When a neutral hafnium-on-cobalt antisite (Hf_Co) (9-fold site) in HfCoAl intermetallic (space group P31m, No. 157) (27-atom simulation cell) is calculated with DFT-PBEsol, the density of states within about 0.4 eV of the Fermi level is 0.659 states/eV per atom.

We ran DFT (r2SCAN) on a neutral interstitial hydrogen atom (H_i) in TiCo2Al2 intermetallic (space group I4/mmm, No. 139) (25-atom simulation cell) and found that its density of states within about 0.4 eV of the Fermi level is 0.759 states/eV per atom, its spin polarisation near the Fermi level is -40.42 % and its largest spin moment on one atom is 1.726 μB.

When a neutral Hf vacancy (15-fold site) in Hf2RuSi2 (space group C2/m) (30-atom cell) is calculated with DFT-PBEsol, the density of states within about 0.4 eV of the Fermi level is 0.516 states/eV per atom.

When bismuth on the selenium site (Bi_Se) (next to 1 Sn and 2 Ta) in a sheet of TaSnSSe3 (Bi doping level: 4.17%) is calculated with AM05, the density of states within about 0.4 eV of the Fermi level is 0.279 states/eV per atom.

When ZrCu6Ga6 intermetallic (space group C2/m, No. 12) is calculated with r²SCAN+SOC, the density of states within about 0.4 eV of the Fermi level is 0.246 states/eV per atom.

When a neutral vacancy on the tantalum sublattice (V_Ta) (site 1 of 2) in Ta2WSe2Te4 (space group P3m1, No. 156) (36-atom simulation cell) is calculated with r²SCAN+rVV10 (remark: doubtful: the cells may differ in a second way, such as a distortion that only some of them made, so their differences needn't come from the stated change), the density of states within about 0.4 eV of the Fermi level is 0.399 states/eV per atom.

When indium on the molybdenum site (In_Mo) in molybdenum aluminum sulfide (Mo4AlS8) (space group F-43m, No. 216) (sublattice concentration 1/8) is calculated with DFT (r2SCAN), the density of states within about 0.4 eV of the Fermi level is 0.246 states/eV per atom, the spin polarisation near the Fermi level is -12.67 %, the net spin moment of the cell is 0.640 μB and the largest spin moment on one atom is 0.142 μB.

When TaNb4Ga3 intermetallic (space group I4/mcm, No. 140) is calculated with DFT (r2SCAN), the density of states within about 0.4 eV of the Fermi level is 0.616 states/eV per atom.

We ran optPBE-vdW on chlorine on the oxygen site (Cl_O) (next to 1 Cr and 2 Sc) in scandium iridium chromium oxide (Sc2IrCrO8) (space group Cmmm, No. 65) (Cl doping level: 12.5%) (remark: doubtful: the cell isn't fully relaxed) and found that its density of states within about 0.4 eV of the Fermi level is 0.651 states/eV per atom, its net spin moment of the cell is 0.000 μB and its largest spin moment on one atom is 0.000 μB.

When Co4Ru3Ni (space group P-4m2) is calculated with DFT-PBEsol, the density of states within about 0.4 eV of the Fermi level is 1.410 states/eV per atom, the spin polarisation near the Fermi level is -16.18 % and the largest spin moment on one atom is 1.077 μB.

When chlorine on the sulfur site (Cl_S) in NiAs-type NbS (sublattice concentration 1/18) is calculated with GFN1-xTB (tight binding), the density of states within about 0.4 eV of the Fermi level is 1.768 states/eV per atom.

When Sc substituting for Y in Ba2YPdO6 (space group Fm-3m) (1 in 4) is calculated with DFT-PBEsol, the density of states within about 0.4 eV of the Fermi level is 0.714 states/eV per atom.

We ran DFT (r2SCAN) on a neutral Mo-on-V antisite in V6MoAl (space group Pm-3) (32-atom cell) and found that its density of states within about 0.4 eV of the Fermi level is 0.964 states/eV per atom.

We ran r²SCAN+rVV10 on the neutral tungsten self-interstitial (W_i) in NbW3Se5Te3 (space group P3m1, No. 156) (36-atom simulation cell) and found that its density of states within about 0.4 eV of the Fermi level is 0.162 states/eV per atom.

When Y3GaO (space group Cmcm) is calculated with HSEsol+SOC, the density of states within about 0.4 eV of the Fermi level is 0.546 states/eV per atom.

We ran MS0 on indium on the magnesium site (In_Mg) in BaMgAg intermetallic (space group Pnma, No. 62) (sublattice concentration 1/8) and found that its density of states within about 0.4 eV of the Fermi level is 0.650 states/eV per atom.

We ran r²SCAN+SOC on zinc on the gallium site (Zn_Ga) (site 2 of 3) in La2IrPt3Ga4 intermetallic (space group C222, No. 21) (sublattice concentration 1/12) and found that its density of states within about 0.4 eV of the Fermi level is 0.519 states/eV per atom.

When ZrTaSeTe3 (space group P3m1) is calculated with rVV10, the density of states within about 0.4 eV of the Fermi level is 0.466 states/eV per atom.

We ran r²SCAN+D3(BJ)-ATM on a neutral vacancy on the lanthanum sublattice (V_La) (14-fold site) in lanthanum copper phosphide (La3Cu4P4) (space group Immm, No. 71) (33-atom simulation cell) and found that its density of states within about 0.4 eV of the Fermi level is 0.301 states/eV per atom.

We ran BEEF-vdW on germanium on the tin site (Ge_Sn) in Hf4NiSn intermetallic (space group P4/mcc, No. 124) (sublattice concentration 1/4) and found that its density of states within about 0.4 eV of the Fermi level is 1.053 states/eV per atom.

When tantalum on the hafnium site (Ta_Hf) (site 1 of 3) in Hf3Ti2Se9Te (space group P3m1, No. 156) (sublattice concentration 1/9) is calculated with DFT (LDA), the density of states within about 0.4 eV of the Fermi level is 0.331 states/eV per atom.

When a neutral interstitial nitrogen atom (N_i) in CoAl5 intermetallic (space group P3m1, No. 156) (48-atom simulation cell) is calculated with DFT (r2SCAN), the density of states within about 0.4 eV of the Fermi level is 0.390 states/eV per atom, the spin polarisation near the Fermi level is -19.16 %, the net spin moment of the cell is 6.821 μB and the largest spin moment on one atom is 1.140 μB.

We ran DFT (LDA) on yttrium gold copper silicide (Y2AuCuSi2) (space group P-6m2, No. 187) and found that its density of states within about 0.4 eV of the Fermi level is 0.491 states/eV per atom.

We ran DFT (r2SCAN) on Mn2Fe2CoPd2Ni (space group Fmmm) and found that its density of states within about 0.4 eV of the Fermi level is 0.642 states/eV per atom, its spin polarisation near the Fermi level is -54.42 % and its largest spin moment on one atom is 3.742 μB.